N2H4 on NH/Ir(111) at a precoverage of 7.8 NH/nm², surface cell area 1.03 nm² by RPBE//rev-vdW-DF2 (remark: the same calculation in rev-vdW-DF2 missed its lab check on clean surfaces; the layer rearranges into a higher form than its reference, and a lower one may exist) → surface binding energy of the adsorbate, E_b (negative if bound) 0.25 eV, weakening of adsorption relative to the clean surface (positive if weaker) 0.99 eV
MeSO3H adsorbed on amorphous Al2O3 with 7.2 OH per nm², non-dissociative adsorption, θ = 0.90 nm⁻² by RPBE-D3//r2SCAN+rVV10 (remark: not checked against measurements; one small patch, and a learned potential made the glass; the surface is metastable, as it has a lower form; at best metastable, as a reacted form is lower in r2SCAN+rVV10) → adsorption energy, negative when adsorption is favourable -1.21 eV
H2 adsorbed on Ru(0001) precovered with 1.3 dmbd per nm², 1.59 nm² cell, dmbd: 2,3-dimethylbutadiene by RPBE//rev-vdW-DF2 (remark: the same calculation in rev-vdW-DF2 missed its lab check on clean surfaces) → surface binding energy of the adsorbate, E_b (negative if bound) -0.21 eV
atomic H adsorbed on Si(111), with one OH on each top Si atom, at an adsorbate coverage of 0.87 per square nanometre by ωB97M-V//r2SCAN+rVV10 (remark: not checked against measurements; an idealized termination; a bond of the surface opens) → adsorption energy, negative when adsorption is favourable -1.05 eV, ΔE_ads relative to ½ H2(g) 1.30 eV
CH4 on monoclinic HfO2(001) after fluorination to 7.6 bridging F per square nanometre, non-dissociative adsorption, θ = 0.95 nm⁻² by ωB97M-V//r2SCAN+rVV10 (remark: not checked against measurements; one of several forms of this termination; the surface is metastable, as it has a lower form) → adsorption energy, negative when adsorption is favourable -0.30 eV
HfCl4 adsorbed on bare NiAl(110), coverage 1.08 per nm², intact by vdW-DF2 (remark: the same calculation in r2SCAN+rVV10 missed its lab check) → adsorption energy, negative when adsorption is favourable -0.61 eV
HfCp(NMe2)3 adsorbed on bare β-Ga2O3(010), coverage 0.73 per nm², intact by ωB97M-V//r2SCAN+rVV10 (remark: not checked against measurements; partly dissociated, with a bond stretched by over 18%; the surface is metastable, as it has a lower form; a bond of the surface opens) → adsorption energy, negative when adsorption is favourable -4.51 eV
O3 adsorbed on bare InP(110), coverage 0.68 per nm², intact by r2SCAN+rVV10 (remark: this method missed its lab check; at best metastable, as a reacted form is lower in r2SCAN+rVV10) → adsorption energy, negative when adsorption is favourable -1.54 eV
benzene adsorbed on bare Cu2O(111), non-dissociative adsorption, θ = 0.81 nm⁻² by RPBE-D3//r2SCAN+rVV10 → adsorption energy, negative when adsorption is favourable -1.18 eV
AlI adsorbed on Al/Ir-terminated IrAl(110) by RPBE//rev-vdW-DF2 (remark: the same calculation in rev-vdW-DF2 missed its lab check) → surface binding energy of the adsorbate, E_b (negative if bound) -3.00 eV, formation energy, ΔE_form, using solid Al, HI gas and H2 gas as references -2.60 eV
CH4 on GaN(0001), top Ga atoms three-quarters NH2-terminated and one-quarter NH3-terminated, non-dissociative adsorption, θ = 0.95 nm⁻² by r2SCAN+rVV10 (remark: not checked against measurements; the slab has an unscreened polarization field) → adsorption energy, negative when adsorption is favourable -0.14 eV
AlH3(N(CH3)3) adsorbed on Al-terminated RuAl(100) precovered with 16.7 O per nm², surface cell area 1.07 nm² by optB88-vdW//rev-vdW-DF2 (remark: the same calculation in rev-vdW-DF2 missed its lab check on clean surfaces; the surface itself rearranges; the layer rearranges into a lower form than its reference; an adsorbed state may be short-lived; it may split as it lands; the layer has a lower arrangement that the search missed) → surface binding energy of the adsorbate, E_b (negative if bound) -0.46 eV